We ran scalar-relativistic ωB97M-V on an isolated pair of neutral F and Mg atoms (lowest electronic state found, relative to the separate atoms) (remark: not checked against measurements) and found that its interatomic potential at 0.1 Å is 8216.9 eV, its interatomic potential at 0.15 Å is 4262.1 eV, its interatomic potential at 0.2 Å is 2578.8 eV, its interatomic potential at 0.25 Å is 1677.0 eV, its interatomic potential at 0.3 Å is 1124.4 eV and its interatomic potential at 0.35 Å is 770.9 eV. We ran rev-vdW-DF2 on the cyclo-C(CH$_2$)CHCHCHCH adsorption structure on Ir(111) and found that its ΔE$_{ZPE}$ upon adsorption is 0.04 eV, its net charge of the adsorbed species by Bader analysis is -0.15 e, its work function shift on adsorption at 1 adsorbate per 1.03 nm² is -1.18 eV and its upper end of the adsorbate's harmonic vibrational spectrum is 3100 cm⁻¹.